Crystal & Symmetry & Functional & Self-trapped electron level depth [eV] & Self-trapping energy EST for electrons [eV] & Depth of the self-trapped electron level on V [eV] \\
\hline
V2O11Se2 & C2/c, No. 15 & r²SCAN & 1.20 & 0.49 & 1.20 \\